Simulation summary

Crystal & System & Method & Remark & Ga 2p3/2 binding energy shift relative to the substrate peak [eV] \\
\hline
hydroxyl-covered β-Ga$_{2}$O$_{3}$(010) slab with 5.8 terminal and 5.8 bridging OH per nm² of surface & Ga atom (in C4H10Ga; bonded to 2 C, and to 2 O of the surface) of the adsorbed product of the step O-H* + GaEt3 → O-GaEt2* + C2H6, coverage 0.73 per nm² & HSE06 ΔSCF on r²SCAN+rVV10 geometries & its lab check passed, but had no case like this; the product may have lower forms & -0.57 \\